First-principles data

a parallel bilayer of CdI2-type ZnBr2 on GaSe with its upper layer shifted 1/6 of the cell's long diagonal from AbbA AbC stacking, sites lettered from the bottom, anions in capitals, strained to a common lattice, AbbA BcA is at 1/3 / r²SCAN+rVV10 (remark: not checked against measurements) / energy relative to AbbA BcA stacking 36.07 meV per unit cell / interlayer spacing between the facing atomic planes 3.647 Å / electrostatic potential step (vacuum above minus below) 45.6 mV
bilayer of ZrSSe (Se-Zr-S from the bottom) on GaSe with its upper layer shifted 1/6 of the cell's long diagonal from AbbA AbC stacking, bottom-up site labels, anion sites upper case, layers lattice-matched by strain, AbbA BcA located at 1/3 / r²SCAN+rVV10 (remark: not checked against measurements) / energy relative to AbbA BcA stacking 46.50 meV per unit cell / interlayer spacing between the facing atomic planes 3.546 Å / electrostatic potential step (vacuum above minus below) -51.0 mV
a parallel bilayer of MgCl2 on GaS with its upper layer shifted 5/6 of the cell's long diagonal from AbbA AbC stacking, sites lettered from the bottom, anions in capitals, strained to a common lattice, AbbA BcA is at 1/3 / r²SCAN+rVV10 (remark: not checked against measurements) / energy relative to AbbA BcA stacking 32.25 meV per unit cell / interlayer spacing between the facing atomic planes 3.512 Å / electrostatic potential step (vacuum above minus below) 53.9 mV